r2SCAN ΔSCF on r2SCAN+rVV10 geometries run on OH-terminated m-HfO2(-111) (terminal OH: 2.3 nm⁻², bridging OH: 2.3 nm⁻²), surface Hf atom (bonded to 7 O; 1.8 Å below the adsorbate-free surface's top heavy atom) beside reacted CF3COOH (split into C2F3O2 (on Hf) and H (on O)), θ = 0.76 nm⁻² (remark: its lab check passed, but had no case like this; its calibration, in a metal, may not carry over; other products may be lower; less sure for a transition metal in a compound) finished: binding energy E_b of the hafnium 4f7/2 level with respect to the vacuum level of the surface without adsorbates (calibrated to one measured line) = 21.50 eV